| formula | case | functional | remark | result |
|---|---|---|---|---|
| CH₂CCHC(CH₂)O on the Ni/Si-terminated NiSi(010) surface (b < a < c setting) | - | r2SCAN+rVV10//rev-vdW-DF2 | the same calculation in rev-vdW-DF2 missed its lab check | E_f [CH₄(g)/H₂O(g)/H₂(g) reference] 4.31 eV |
| one F atom replacing one O atom in amorphous In-Ga oxide (In:Ga atomic ratio 2:1) | relative to half a molecule each of F₂ and O₂, electron chemical potential at the CBM, O site with original nearest neighbours Ga at 1.87, 1.92 Å and In at 2.24 Å | HSE06 (relaxed in HSE06) | a learned potential made the glass; not checked against measurements; one site in one model; may include the glass's own relaxation; includes a lasting rearrangement of the glass | formation energy at charge -1 0.02 eV |
| F interstitial in amorphous InGaZnO₄ | site where it relaxes to a fluoride ion in charge state -1, d(F–In) = 2.12, 2.28 Å, d(F–Zn) = 2.23 Å, E_F = E_CBM, μ_F = ½E(F₂) | DD-PBE0 | a learned potential made the glass; not checked against measurements; one site in one model; includes a lasting rearrangement of the glass | formation energy at charge -1 -3.72 eV |
| Ti(CH₂)Cl₃ adsorbed on the Al-terminated Al₃Ti(110) surface | - | rev-vdW-DF2 | this method missed its lab check; some starts fell apart, so it may be short-lived | formation energy taking Ti(s), CH₄(g), HCl(g) and H₂(g) as the reference states -4.58 eV |
| ruthenium–CH₂C(CH)CH₂ fragment on the Al-terminated RuAl(100) surface | - | rev-vdW-DF2 | this method missed its lab check | formation energy relative to Ru(s), CH₄(g) and H₂(g) 4.94 eV |
| oxygen interstitial (O_i) in amorphous In-Ga oxide with In:Ga = 1:1 | at a site where it rests at charge 0 as a peroxide ion, with O bonded to Ga at 1.93 Å, Ga at 1.94 Å, and O bonded to Ga at 1.98 Å, In at 2.15 Å, Fermi level at the conduction band minimum, against ½O2 | HSE06 (relaxed in HSE06) | a learned potential made the glass; not checked against measurements, and a related check on crystals missed; one site in one model | formation energy at charge 0 1.23 eV |
| IrO(EtCp) adsorbed on Ir(111) | - | r2SCAN+rVV10//rev-vdW-DF2 | the same calculation in rev-vdW-DF2 missed its lab check | formation energy taking Ir(s), CH₄(g), H₂O(g) and H₂(g) as the reference states 7.18 eV |
| MoI2 adsorbed on Mo(111) | - | optB88-vdW//rev-vdW-DF2 | the same calculation in rev-vdW-DF2 missed its lab check | formation energy relative to Mo(s), HI(g) and H₂(g) -5.00 eV |
| adsorbed hydrogen atom on a rhodium (111) surface already carrying 1.9 cyclopentadienyl ligands per square nanometer | 1.57 nm² surface supercell | RPBE//rev-vdW-DF2 | the same calculation in rev-vdW-DF2 missed its lab check on clean surfaces | E_form (ref. H₂(g)) -0.34 eV |
| CH₃N(CH₂)CHCN(CH₂)CH₃/δ-Ni₂Si(100) (Ni-terminated, axes b < a < c) | - | r2SCAN+rVV10//rev-vdW-DF2 | the same calculation in rev-vdW-DF2 missed its lab check | E_f [CH₄(g)/NH₃(g)/H₂(g) reference] 7.16 eV |
| P2 on Al/Ir-terminated IrAl(110) | - | RPBE//rev-vdW-DF2 | the same calculation in rev-vdW-DF2 missed its lab check; an adsorbate's atoms are at most weakly bonded to each other | formation energy relative to PH₃(g) and H₂(g) -1.94 eV |
| atomic Si adsorbed on Co/Si-terminated CoSi(100) precovered with 16.2 Si per nm² | 1.17 nm² surface supercell | optB88-vdW//rev-vdW-DF2 | the same calculation in rev-vdW-DF2 missed its lab check on clean surfaces; the surface itself rearranges; the layer rearranges into a lower form than its reference; the layer is metastable | formation energy relative to SiH₄(g) and H₂(g) -0.61 eV; E_ads − E_ads(clean surface), positive if weaker -0.46 eV |
| CCCHCHCHCHCHCO on Cu(111) | - | r2SCAN+rVV10//rev-vdW-DF2 | the same calculation in rev-vdW-DF2 missed its lab check | E_f [CH₄(g)/H₂O(g)/H₂(g) reference] 12.55 eV |
| one added water molecule (whole or as two hydroxyls) in amorphous In-Zn oxide (In:Zn = 1:5) | at a site beside a void where it rests at charge 0 as two hydroxyls, with O bonded to Zn at 2.03 Å, Zn at 2.07 Å, In at 2.19 Å, and O bonded to Zn at 1.96 Å, Zn at 1.96 Å, Fermi level at the conduction band minimum, against water vapour | HISS | a learned potential made the glass; not checked against measurements, and a related check on crystals missed; without dispersion; one site in one model | formation energy at charge 0 -1.30 eV |
| H adatom on Si-precovered tetragonal MoSi₂(112) (Si termination plus 16.9 Si adatoms/nm²) | 1.24 nm² surface supercell | RPBE//rev-vdW-DF2 | the same calculation in rev-vdW-DF2 missed its lab check on clean surfaces; the surface itself rearranges; the layer rearranges into a lower form than its reference; the layer has a lower arrangement that the search missed | E_form (ref. H₂(g)) -0.60 eV; E_ads − E_ads(clean surface), positive if weaker -0.12 eV |
| substitutional N at the O site in a-InGaZnO with In:Ga:Zn = 1:2:1 | Fermi level at E_c, reference states 1/2 N₂ and 1/2 O₂, first shell of the O site before defect formation: Ga 1.88 Å, Zn 2.03 Å, Zn 2.12 Å, In 2.32 Å | HISS | a learned potential made the glass; not checked against measurements, and a related check on crystals missed; a single hole may be bound too weakly; one site in one model | formation energy at charge 0 4.86 eV |